First-principles data

Task: estimate the transition-state theory with Eckart tunneling on ωB97M-V//ωB97X-D3(BJ) result for the gas-phase ligand exchange MoO2Br2 + Zn(C2H5)2 → MoO2(C2H5)Br + Zn(C2H5)Br (remark: not checked against measurements).
Answer: log10 of the per-collision reaction probability at 100 °C in the high-pressure limit -7.5, log10 of the per-collision reaction probability at 200 °C in the high-pressure limit -7.3, log10 of the per-collision reaction probability at 300 °C in the high-pressure limit -7.2 and log10 of the per-collision reaction probability at 400 °C in the high-pressure limit -7.1

Q: What does transition-state theory on r2SCAN+rVV10 give for the reaction RuO4 → RuO3* + O* on clean W(110) (at a gas pressure of 10 Pa, in a 1.13 nm² simulation cell) (remark: this method missed its lab check on sticking probabilities; a higher saddle may lie on the way; a lower, reacted state exists; an upper limit; no saddle was found)?
A: The log10 of the reaction probability per impingement at T = 250 °C is 0.0.

Q: What does transition-state theory on rev-vdW-DF2//r2SCAN+rVV10 give for the reaction MoOCl4 → MoOCl3* + Cl* on Ru(0001) + (2×2)-O_hcp at θ = 1/4 (at a gas pressure of 10 Pa, in a 1.01 nm² simulation cell) (remark: this method missed its lab check on sticking probabilities; an upper limit; no saddle was found)?
A: The log10 of the reaction probability per impingement at T = 250 °C is 0.0.

Q: What does transition-state theory on optB88-vdW//r2SCAN+rVV10 give for the reaction [C4H9S]* + MoCl5 → Cl* + [C4H9S]MoCl4 at a full inhibitor layer of butanethiol (bound by BuSH + OH* → C4H9S* + H2O; 3.1 per nm²), less one molecule per cell, on a-Ta₂O₅ with a surface OH coverage of 4.7 per nm² (at a gas pressure of 10 Pa, in a 1.27 nm² simulation cell) (remark: not checked against measurements; one patch of a glass that a learned potential made; the slab has a lower form; with estimated vibrations)?
A: The log10 of the reaction probability per impingement at T = 400 °C is 0.0.